First-principles data

formula & functional & remark & minimum energy thermochemically required for the reaction at 0 K [eV] \\
\hline
PH + H⁺ + 2e⁻ channel in the electron ionization of gas-phase PH2 & CCSD(T)//ωB97X-D3(BJ) & not checked against measurements & 16.84 \\